Computed values

Task: estimate the r2SCAN meta-GGA result for SrLa2Ni4Ga2 (space group C2/m).
Answer: resistivity–mean free path product along the worst axis 28.4 ×10⁻¹⁶ Ω m²

Task: estimate the r2SCAN meta-GGA result for Sc3MgAl (space group Cmcm).
Answer: logarithmic volume derivative of the magnetic moment 0.20 and bulk modulus −V(∂P/∂V) 64.3 GPa